{"compound": "PbHfO3 (lead hafnate)", "space_group": "P2_1/m", "system": "(010) slab, 6.9 Å thick film", "method": "DFT-r2SCAN", "γ_surf [J/m²]": 0.87}
{"compound": "Mg4SeTe3", "space_group": "Amm2", "method": "DFT-PBEsol", "enthalpy of formation [eV atom⁻¹]": -0.90}
{"compound": "Cu2GaAlSe4", "space_group": "I-42m", "system": "Zn substituting for Al, 1 in 5", "method": "SevenNet-l3i5 (machine-learned potential)", "ΔE_sub [eV]": 0.63}
{"compound": "GePRu2Y", "space_group": "I4mm", "system": "nickel substituting for ruthenium, sublattice concentration 1/10", "method": "MACE-MPA-0 (machine-learned potential)", "ΔE_sub [eV]": 0.33}
{"compound": "WMoS3Se", "system": "sheet", "method": "WC", "remark": "doubtful", "CBM depth below vacuum [eV]": 4.12}
{"compound": "AlGa2N5Sc2", "space_group": "C2/m", "system": "neutral aluminum-on-scandium antisite defect, 30-atom host supercell", "method": "OFR2", "computed widest DOS gap near the Fermi level EF [eV]": 1.986, "computed electronic gap between occupied and empty levels [eV]": 1.986}
{"compound": "Cu9GeZn2", "space_group": "P4/mmm", "system": "aluminum substituting for zinc, sublattice concentration 1/8", "method": "r²SCAN+D3(BJ)-ATM", "mean density of states in a window of roughly ±0.4 eV centred on EF [states/eV per atom]": 0.273}
{"compound": "CdCl2-type CoCl2", "space_group": "R-3m", "system": "sheet, 2 layers", "method": "r²SCAN+rVV10", "average nearest-neighbour interatomic distance [angstrom]": 2.427, "vertical height h between the lowest and highest atoms [angstrom]": 8.412, "mean layer spacing [angstrom]": 5.752}